First-principles data

Calculations on PbFCl-type calcium hydride chloride (space group No. 129) with PBEsol's harmonic phonons yield a signed zero-point correction to the bandgap without lattice expansion of -579 meV and a vibrational correction to Eg at 300 K and fixed lattice constants of -762 meV.
With PBEsol's harmonic phonons, we obtain for CaHBr (space group P4/nmm) a signed zero-point correction to the bandgap without lattice expansion of -238 meV and a vibrational correction to Eg at 300 K and fixed lattice constants of -366 meV.